Computed values

r²SCAN gives a recoiling O atom in InGaZnO4 (layered, Ga/Zn-ordered structure, axes b < a < c, bonded to 2 Ga and 2 Zn, 182-atom cell at 0 K, kicked about 3° off [-100], 58° from pointing at a bonded neighbour, on a line that passes 0.5 Å from the Ga atom 3.9 Å ahead, one trajectory after a recoil of 24.8 eV) (remark: not checked against measurements; may be off, as a trajectory didn't conserve energy well) a trajectory's peak potential energy above that of the defect-free crystal of 18.88 eV.
r²SCAN predicts that the Ga recoil in GaN (P6₃mc, hexagonal) (wurtzite, PKA bonded to 4 N, 192-atom supercell at 0 K, recoil direction [0.91 -0.22 -0.69 -1], 48° from the direction to a bonded neighbor, impact parameter 0.9 Å with the N atom 4.5 Å ahead, single trajectory at a PKA energy of 29.7 eV) (remark: not checked against measurements) has a trajectory's peak potential energy above that of the defect-free crystal of 23.09 eV.
r²SCAN predicts that a recoiling W atom in WSe2 (2H polytype, bonded to 6 Se, 150-atom cell at 0 K, at r2SCAN+rVV10's lattice, kicked about 3° off the line of one of its bonds, towards that neighbour, 3° from pointing at a bonded neighbour, 131° from the c axis, on a line that passes 0.1 Å from the Se atom 2.5 Å ahead, one trajectory after a recoil of 17.2 eV) (remark: not checked against measurements) has a trajectory's peak potential energy above that of the defect-free crystal of 15.08 eV.
RPBE on r2SCAN geometries gives the O recoil in N₂OSi₂ (sinoite (c < b < a), bonded to 2 Si, 200-atom model, 0 K, kick ~3° from [100], 18° from aiming at a bonded neighbour, trajectory line 0.5 Å from the Si atom 1.6 Å ahead, 35.7 eV knock-on, one trajectory) (remark: not checked against measurements) a trajectory's peak potential energy above that of the defect-free crystal of 26.37 eV.